Computed values

## otherwise H-terminated Si(110), band of the symmetric Ge-H stretch of GeH3 bonded to Si (one mode per cell) at the reacting site before the step GeH3* → GeH* + H2(g) (at two bonded surface atoms (Si-GeH3 and Si-H)), 1.3 nm² cell
DFT (PBEsol) results
average length of the bonds undergoing the stretching vibration: 1.539 angstrom

## α-cristobalite SiO2(101) with 4.9 single silanols per nm², band of the Mo-N stretch of NH2 bonded to Mo (mixed with the wag of NH2 bonded to Mo; one mode per cell) at the reacting site after the step O-MoCl4* + NH3 → O-MoCl3(NH2)* + HCl (earlier: MoCl5 binds at O-H and loses Cl as HCl), 1.6 nm² cell
r²SCAN+rVV10 results
remark: the product may have lower forms
average length of the bonds undergoing the stretching vibration: 1.917 angstrom
bond-projected interatomic force constant in Cartesian coordinates: 19.6 eV/Å²
contribution of the assigned motion to the band: 50 %